Q: What does SOGGA11 give for a neutral missing antimony atom (V(Sb)) in Sc4SnC2Sb (P-6m2, No. 187) (32-site supercell)?
A: The near-Fermi-level density of states (DOS, window half-width ≈ 0.4 eV) is 0.383 states/eV per atom.

Q: What does DFT-HSE06 give for V2WNi (P4/mmm)?
A: The computed band-gap energy is 0.0 eV.